Simulation summary

rev-vdW-DF2 run on 4H-SiC(0001), with one OH on each top Si atom, ordered monolayer of the silanetriol C6H3F5O3Si (O-H* + R-Si(OH)3 → O-Si(OH)2R* + H2O, R = pentafluorophenyl), 3.05 molecules per nm², 1 per cell (remark: on the hexagonally stacked one of this polytype's two terraces; the silanes aren't cross-linked) finished: average number of bonds to the surface = 1 per molecule, bond length between the molecule's anchoring Si atom and the substrate O = 1.63 Å
rev-vdW-DF2 run on adsorbate-free Pt(111) surface, ordered monolayer of the phosphonic acid C6H7O3P (R-PO(OH)2 → RPO3H* + ½ H2, R = phenyl), 2-molecule cell, 4.28 molecules/nm² finished: average number of bonds to the surface = 2 per molecule, average length of the bonds between the molecule's oxygen and surface platinum = 2.17 Å
rev-vdW-DF2 run on hydroxylated wurtzite ZnO(0001), with 5.6 bridging OH per nm², ordered monolayer of the aminosilane C10H17NSi (O-H* + R-SiMe2(NMe2) → O-SiMe2R* + HNMe2, R = phenyl), 2-molecule cell, 2.77 molecules/nm² (remark: the polar slab has an unscreened field; includes a rearrangement of the surface) finished: average number of bonds to the surface = 1 per molecule, average length of the bonds between the molecule's silicon and surface oxygen = 1.66 Å
rev-vdW-DF2 run on unmodified RuAl (110) surface, ordered monolayer of the alkyne C8H6 (R-C≡CH → RCC* + ½ H2, R = phenyl), 2-molecule cell, 3.19 molecules/nm² (remark: r2SCAN+rVV10's magnetism here may be an artefact) finished: average number of bonds to the surface = 3.5 per molecule, average length of the bonds between the molecule's carbon and surface ruthenium = 2.04 Å, bond length between the molecule's anchoring C atom and the substrate Al = 2.29 Å
rev-vdW-DF2 run on uncoated hexagonal La2O3 (0001), ordered monolayer of the amine C6H7N (R-NH2 → RNH2*, R = phenyl), 2-molecule cell, 3.74 molecules/nm² finished: average number of bonds to the surface = 1 per molecule, average length of the bonds between the molecule's nitrogen and surface lanthanum = 2.87 Å
rev-vdW-DF2 run on unmodified GaN (10-10) surface, ordered monolayer of the amine C6H7N (R-NH2 → RNH2*, R = phenyl), 1-molecule cell, 3.04 molecules/nm² (remark: protons moved, so the layer isn't quite the equation's product) finished: average number of bonds to the surface = 1 per molecule, bond length between the molecule's anchoring N atom and the substrate Ga = 1.94 Å
rev-vdW-DF2 run on adsorbate-free Ni(111) surface, ordered monolayer of the amine C6H7N (R-NH2 → RNH2*, R = phenyl), 2-molecule cell, 4.81 molecules/nm² finished: average number of bonds to the surface = 1 per molecule, average length of the bonds between the molecule's nitrogen and surface nickel = 2.09 Å
rev-vdW-DF2 run on bare Rh(111), ordered monolayer of the phosphonic acid C6H2F5O3P (R-PO(OH)2 → RPO3H* + ½ H2, R = pentafluorophenyl), 2.68 molecules per nm², 1 per cell finished: average number of bonds to the surface = 3 per molecule, average length of the bonds between the molecule's oxygen and surface rhodium = 2.24 Å